Computed values

GGA-PBEsol gives a La₂PdAs(001) slab (No. 63) (8.7 Å film) a work function Φ of 3.0 eV.